Fm-3m CaS(100) on P4mm PbTiO3(100); r2SCAN+rVV10; work of separation: 1.74 J m⁻²; shortest interfacial contact distance: 2.43 Å; interface dipole barrier: 0.323 eV